DFT results

| formula | symmetry | theory | result |
|---|---|---|---|
| Ag₂LiInBr₂Cl₄ | #1 | r²SCAN | calculated density 4.170 g cm⁻³; average nearest-neighbour interatomic distance 2.588 Å; lattice parameter a 6.668 Å; b lattice parameter 6.709 Å; lattice constant c 7.529 Å; mean Ag-site bond distance (CN = 6) 2.797 Å |
| FrYTe2 | P63/mmc | HSE06 | calculated density 5.833 g cm⁻³; average nearest-neighbour interatomic distance 3.302 Å; lattice parameter a 4.544 Å; lattice constant c 18.06 Å; mean Y-site bond distance (CN = 6) 3.116 Å |